Computed values

- rock-salt PbSe [No. 225], Li substitutional on Pb: HSE06 Li–Se nearest-neighbour bond length for charge -1 2.94 angstrom, displacement of Li from the lattice site in charge state -1 0.05 angstrom